We ran rev-vdW-DF2 on Rb₃LuF₆ (010) (C2/m) (9.9 Å film) and found that its computed minimum direct band gap is 4.143 eV.
We ran DFT-r2SCAN on alpha-TiPt and found that its density of electronic states g(E) within roughly 0.4 eV on either side of the Fermi level is 0.891 states/eV per atom.
We ran PET-MAD-S 1.6 (machine-learned potential) on a neutral C-on-N antisite defect (C(N)) in Zr₂Nb₂CN (P4mm) (24-atom cell, from the pure elements) and found that its ΔE_f is 0.9 eV.
We ran DFT-HSE06 on Sc₂CoSi₂ (P4/mbm) and found that its density of electronic states g(E) within roughly 0.4 eV on either side of the Fermi level is 0.454 states/eV per atom.